Within r2SCAN, Hf₃Sn₂N₂ (space group P3̄m1) is found to have an average volume per atom of 17.5 Å³ per atom.
Lu₃Th₇Pt₇Au₃Pb₇Sn₃ (space group R3m) was studied in r2SCAN+rVV10, where its average volume per atom equals 25.8 Å³ per atom.
Within r2SCAN+rVV10, Na₂Li₄Au₃Sn₃ (space group P3m1) is found to have an average volume per atom of 18.4 Å³ per atom.
ZrNb₃C₄ (space group R3̄m) was studied in r2SCAN, where its average volume per atom equals 11.7 Å³ per atom.